Calculated properties

According to r2SCAN+D3(BJ), monoclinic Ga₄Te₅S (Cm) (remark: doubtful: it includes the strain energy of another functional's geometry) has an E_mix (ref. Ga₂S₃ and Ga₂Te₃, both I41md) of -8.774 meV per atom.